Crystal; Space group; Functional; Elastic stiffness constant C33 [GPa]; Elastic stiffness constant C44 [GPa]; Voigt-Reuss-Hill Poisson ratio ν_VRH; v_L (polycrystal) [km/s]; Aggregate shear-wave velocity V_S [km/s]; θ_D^el [K]
CsNbO3; P4mm; GGA-PBEsol; 58.70; 26.81; 0.304; 4.630; 2.459; 314.2